Calculated properties

RuRhNiAl3 [P4mm], Ge substituting for Al (next to 6 Al, 4 Ni and 4 Ru), 1 in 12
functional: LDA
DOS within ~0.4 eV of E_F: 0.317 states/eV per atom

orthorhombic EuIn2 [Imma]
functional: r2SCAN
DOS within ~0.4 eV of E_F: 1.416 states/eV per atom
spin polarization P close to the Fermi level: 81.50 %
maximum local spin moment: 7.017 μB

monoclinic HfCl2Br2 [P2/c], La incorporated on the Hf sublattice, 1 in 6
functional: optB88-vdW
remark: doubtful: it includes the strain energy of another functional's geometry
ΔE_sub: 0.45 eV

trigonal MoZnInF6 [P312], neutral interstitial Cu, 27-atom cell
functional: PBEsol
maximum change in position of a host atom: 0.368 Å

trigonal La3Pd2CuAl3 [P31m], Gd incorporated on the La sublattice, 1 in 9
functional: HSEsol
DOS within ~0.4 eV of E_F: 0.429 states/eV per atom
spin polarization P close to the Fermi level: 0.41 %
total magnetization of the cell: 7.215 μB
maximum local spin moment: 7.139 μB

C40 TiSi2 [P6222], (11-20) surface, 6.2 Å film
functional: PBEsol
γ_surf: 2.06 J m⁻²

Sn5GeSi6N16 [P1]
functional: PBEsol
remark: doubtful
reciprocal of the direction-averaged inverse hole effective mass: 1.426 m_0

hexagonal RuCo3 [P-6m2]
functional: PBEsol
DOS within ~0.4 eV of E_F: 1.138 states/eV per atom
spin polarization P close to the Fermi level: -13.48 %
maximum local spin moment: 1.658 μB

scheelite-type BaMoO4 [I41/a], Pb substituting for Mo, 1 in 4
functional: r2SCAN+rVV10
calculated widest gap in the density of states around E_F: 2.069 eV
calculated E_LUMO − E_HOMO: 1.136 eV
experiment: undoped BaMoO4 (scheelite, I41/a): optical gap 4.3 eV (powder, solid-state synthesis at 900 C, crystallite size 154 nm, UV-Vis absorption)

monoclinic Ac2ZnMnO6 [C2/m], neutral O vacancy (site 1 of 2), 30-atom cell
functional: r2SCAN
total magnetization of the cell: 9.001 μB
maximum local spin moment: 3.089 μB

Zr2RhNiCu2In2 [P-4m2], neutral In-on-Ni antisite, 32-atom cell
functional: r2SCAN+rVV10
DOS within ~0.4 eV of E_F: 0.447 states/eV per atom

Sr2PtZn3Ga4 [P-4m2], neutral Ga vacancy (site 3 of 3), 30-atom cell
functional: r2SCAN
DOS within ~0.4 eV of E_F: 0.406 states/eV per atom

tetragonal ScBiSe [P4/nmm], neutral Bi-on-Se antisite, 24-atom cell, from the pure elements
functional: MACE-MPA-0 (machine-learned potential)
E_form: 2.06 eV

cubic K2NiF6 [Fm-3m]
functional: r2SCAN
volume: 14.4 Å3/atom

Co2Ni4CuPt3 [C2]
functional: PBEsol
ΔE_f: -0.05 eV per atom

orthorhombic MnPt6Zn5 [Cmmm], (010) face, 12.0 Å film
functional: MACE-MPA-0 (machine-learned potential)
remark: not the ground state
γ_surf: 1.39 J m⁻²